| Compound | System | Functional | Remark | Result |
|---|---|---|---|---|
| a-SiO2 with a surface OH coverage of 4.1 per nm² | tetrakis(dimethylamido)hafnium adsorbed on a full inhibitor layer of (dimethylamino)dimethyl(octyl)silane (bound by SiMe2(nOct)(NMe2) + H* → SiC10H23* + C2H7N; 2.8 per nm²), surface cell area 1.45 nm² | HSE06-D3(BJ)//r2SCAN+rVV10 | not checked against measurements; one patch of a glass that a learned potential made; the slab has a lower form | adsorption energy for molecular (undissociated) adsorption, negative if favourable -1.00 eV |
| (OH + H)/Si(100)-(2×1) (1 OH and 1 H per dimer, all OH on the same side of the row) | reaction Si-H* + Ru(tmm)(CO)3 → Si-Ru(CO)3(tmm·H)* (Ru(tmm)(CO)3 = tricarbonyl(trimethylenemethane)ruthenium) at a full inhibitor layer of (dimethylamino)trimethylsilane (bound by SiMe3(NMe2) + H* → SiC3H9* + C2H7N; 3.4 per nm²), at a gas pressure of 10 Pa, in a 1.18 nm² simulation cell | transition-state theory on optB88-vdW//r2SCAN+rVV10 | not checked against measurements; a surface atom is drawn up, over an unknown barrier; an electron may have moved between the precursor and the surface; from a constrained structure, not a true saddle; its electronic state is in doubt; other bonds change too; the final products' energy is unknown; with estimated vibrations | log10(r_net / s⁻¹) per site at 150 °C, competing reactions neglected -66.0; log10(r_net / s⁻¹) per site at 250 °C, competing reactions neglected -53.6; log10(r_net / s⁻¹) per site at 350 °C, competing reactions neglected -45.2 |
| a-HfO2 with a surface OH coverage of 6.7 per nm² | reaction Hf(NMe2)4 → HfC8H24N4(H)* (in which the surface's O-H bond parts, with what it took from the surface in brackets; Hf(NMe2)4 = tetrakis(dimethylamido)hafnium) at a full inhibitor layer of butanoic acid (bound by nPrCOOH + OH* → C4H7O2* + H2O; 5.0 per nm²), less one molecule per cell,, at a gas pressure of 10 Pa, in a 1.19 nm² simulation cell | transition-state theory on optB88-vdW//r2SCAN+rVV10 | not checked against measurements; one patch of a glass that a learned potential made; with estimated vibrations | log10[k(250 °C)/s⁻¹] for the adsorbed precursor state reacting -0.1 |
| clean TiN(100) surface | (cyclopentadienyl)indium adsorbed on a full inhibitor layer of butanethiol (bound by BuSH → C4H9S* + ½ H2; 5.6 per nm²), surface cell area 1.78 nm² | optB88-vdW//r2SCAN+rVV10 | not checked against measurements; the reference layer relaxed to a lower form | adsorption energy for molecular (undissociated) adsorption, negative if favourable -0.35 eV |